First-principles data

ZnGeSbP (Pna21) by r²SCAN+rVV10 -> electron band mass 0.37 m_0
LiReIr4Zn2 (P-6m2, No. 187), nonmagnetic calculation by r2SCAN meta-GGA -> cohesive energy 5.28 eV/atom, electronic density of states at the Fermi level N(E_F) 0.606 per eV per atom
Bi3SnIF (P-3m1, No. 164) by r²SCAN+rVV10 -> theoretical density 7.58 g/cm^3, energy relative to competing phases 92 meV per atom, cohesive energy 2.90 eV/atom, electronic density of states at the Fermi level N(E_F) 0.10 per eV per atom
Na11Li2Bi (P4/mmm, No. 123) by r2SCAN meta-GGA -> width of the spectral range with hyperbolic behavior 0.00 eV, chroma √(a*² + b*²) 3, lightness index L* 93, a* value 0.00, b* value 3, minimum plasma energy over polarizations 3.37 eV
MnPd2Te (Fm-3m) by r2SCAN meta-GGA -> calculated E_gap 0.00 eV
Li2AgBiSe3 (Cc, No. 9) by HSE06 hybrid DFT -> calculated minimum vertical gap between the valence and conduction bands 2.20 eV
CsPaF6 (R-3, No. 148) by r2SCAN meta-GGA -> calculated E_gap 4.87 eV
AgGeBr3 (R3c, No. 161) by r²SCAN+rVV10 -> static dielectric constant 18.9